Calculated properties

- A-type lanthanum sesquioxide, Zn_La, charge state +1, S = 1, approximately Cs symmetry: DD-PBE0 on HSE06 geometries (remark: a lower, rearranged state exists) net spin on all the La atoms -0.02 electrons, net spin on all the O atoms 2.02 electrons, net spin on all the Zn atoms -0.01 electrons